compound & space group & method & result \\
\hline
AuVTe4 & C2/m & r²SCAN+rVV10 & largest local spin moment inside an integration sphere 1.92 μ_B \\
AgFeS2 & I-42d & DFT-r2SCAN & largest local spin moment inside an integration sphere 3.39 μ_B; average spin splitting within 1 eV below the valence band maximum 0.028 eV; average spin splitting in the lowest 1 eV of unoccupied states 0.015 eV; relative energy of the lowest-lying non-altermagnetic spin structure (lowest altermagnet taken as zero) 78 meV per magnetic atom \\
AgMgS4U & Imma, No. 74 & DFT-r2SCAN & largest local spin moment inside an integration sphere 1.23 μ_B; relative energy of the lowest-lying non-altermagnetic spin structure (lowest altermagnet taken as zero) -3.9 meV per magnetic atom \\
Y4HfCo5 & P4/mmm & DFT-r2SCAN & largest local spin moment inside an integration sphere 1.42 μ_B \\